DFT results

When B in an interstitial position in khatyrkite (Al2Cu) is calculated with r2SCAN, the binding energy of a single interstitial B atom is -1.04 eV, the V(host + one B atom) − V(host) is 8.3 Å^3 and the B-induced change in net cell magnetic moment (one atom added) is 0.00 μ_B.

We ran r2SCAN on B in an interstitial position in CrN2 (P6_3/mmc) (remark: with the framework broken) and found that its binding energy of a single interstitial B atom is -4.32 eV.

We ran r2SCAN on B in an interstitial position in GaMo2C MAX phase (P6_3/mmc) and found that its binding energy of a single interstitial B atom is -1.21 eV, its V(host + one B atom) − V(host) is 8.6 Å^3 and its B-induced change in net cell magnetic moment (one atom added) is 0.00 μ_B.

We ran r2SCAN on B in an interstitial position in Sc5As4Te (Immm) and found that its binding energy of a single interstitial B atom is -2.76 eV, its V(host + one B atom) − V(host) is 5.0 Å^3 and its B-induced change in net cell magnetic moment (one atom added) is 0.00 μ_B.

We ran r2SCAN on B in an interstitial position in Ga3Au3Ca (P2_1/m) (remark: with the framework broken) and found that its binding energy of a single interstitial B atom is -1.56 eV.

We ran r2SCAN on B in an interstitial position in Ir3NiSi2 (P-4m2) (remark: sensitive to the k-mesh) and found that its binding energy of a single interstitial B atom is 0.17 eV.

When B in an interstitial position in NiGe64 (R-3m) is calculated with r2SCAN (remark: with the framework broken), the binding energy of a single interstitial B atom is -3.14 eV.

When B in an interstitial position in AlZr4C3 (P6_3/mmc) is calculated with r2SCAN, the binding energy of a single interstitial B atom is 0.47 eV, the V(host + one B atom) − V(host) is -6.1 Å^3 and the B-induced change in net cell magnetic moment (one atom added) is 0.00 μ_B.

We ran r2SCAN+U on B in an interstitial position in UFeBa2O6 (Fm-3m) and found that its binding energy of a single interstitial B atom is 0.41 eV, its V(host + one B atom) − V(host) is 27.9 Å^3 and its B-induced change in net cell magnetic moment (one atom added) is -3 μ_B.

We ran r2SCAN on B in an interstitial position in hexagonal Pd2Si and found that its binding energy of a single interstitial B atom is -0.98 eV, its V(host + one B atom) − V(host) is 6.8 Å^3 and its B-induced change in net cell magnetic moment (one atom added) is 0.00 μ_B.

We ran r2SCAN on B in an interstitial position in Nb10Ge7 (P-31m) (remark: with one Ge atom pushed out of its site, with the framework broken) and found that its binding energy of a single interstitial B atom is 0.99 eV.

When B in an interstitial position in NbMgLa2O6 (P2_1/c) is calculated with r2SCAN (remark: with one O atom pushed out of its site), the binding energy of a single interstitial B atom is -2.98 eV and the V(host + one B atom) − V(host) is 12.8 Å^3.